Calculated properties

[DFT-r2SCAN] MnAgGa in P63/mmc, on the lattice of MnCuGa: total magnetic moment per atom = 1.18 μ_B/atom
[DFT-r2SCAN] Ni in Pm-3n: total magnetic moment per atom = 0.69 μ_B/atom; vs lab value: Ni (fcc, Fm-3m): saturation moment per atom 0.61 μB (0 K)